We ran r2SCAN meta-GGA on the (110) surface of zinc-blende CdS [F-43m] (ending in CdS over CdS) and found that its Δz of surface Cd (positive away from the slab center) is -0.46 Å and its Δz of surface S (positive away from the slab center) is 0.15 Å. We ran r2SCAN meta-GGA on the (10-11) face of rhombohedral BaGdO2 [R-3m] (outermost layer half a plane of Gd, subsurface O) and found that its Δz of surface Gd (positive away from the slab center) is -0.24 Å. We ran r2SCAN meta-GGA on the (1 0 0) face of B2 TiIr (outermost layer half a plane of Ir, subsurface Ti) and found that its Δz of surface Ir (positive away from the slab center) is -0.25 Å. We ran r²SCAN+U on the (01-12) surface of CrF3 [R-3c] (ending in half a plane of F over F and Cr) and found that its Δz of surface F (positive away from the slab center) is -0.06 Å. When the (1 0 0) face of tetragonal InF [P4/nmm] (outermost layer InF, subsurface InF) is calculated with r²SCAN+rVV10, the Δz of surface In (positive away from the slab center) is 0.04 Å and the Δz of surface F (positive away from the slab center) is -0.08 Å. When the (0 0 1) face of tetragonal NbO2 [I41/amd] (outermost layer NbO2, subsurface NbO2) is calculated with r2SCAN meta-GGA, the Δz of surface Nb (positive away from the slab center) is -0.16 Å. When the (0 2 1) face of orthorhombic SrFe2OS2 [Pmmn] (outermost layer S, subsurface FeO, S and Fe) is calculated with r2SCAN meta-GGA, the Δz of surface S (positive away from the slab center) is -0.02 Å. We ran r2SCAN meta-GGA on the (1 0 0) face of tetragonal IrO2 [P42/mnm] (outermost layer O, subsurface Ir) and found that its Δz of surface O (positive away from the slab center) is 0.06 Å. We ran r2SCAN meta-GGA on the (1 1 0) face of NaCl-type ScS (outermost layer half a plane of ScS, subsurface ScS) and found that its Δz of surface Sc (positive away from the slab center) is -0.34 Å and its Δz of surface S (positive away from the slab center) is 0.08 Å. When the (0 0 1) face of tetragonal BaPd2As2 [P4/mmm] (outermost layer half a plane of Ba, subsurface As) is calculated with r2SCAN meta-GGA, the Δz of surface Ba (positive away from the slab center) is -0.56 Å. When the (10-10) face of hexagonal SmCuSn [P63mc] (outermost layer CuSn, subsurface 2 Sm) is calculated with r2SCAN meta-GGA, the Δz of surface Cu (positive away from the slab center) is -0.23 Å and the Δz of surface Sn (positive away from the slab center) is 0.02 Å. We ran r2SCAN meta-GGA on the (1 1 0) face of tetragonal YHfRu2 [P4/mmm] (outermost layer YHfRu2, subsurface YHfRu2) and found that its Δz of surface Y (positive away from the slab center) is 0.27 Å, its Δz of surface Hf (positive away from the slab center) is -0.19 Å and its Δz of surface Ru (positive away from the slab center) is -0.12 Å.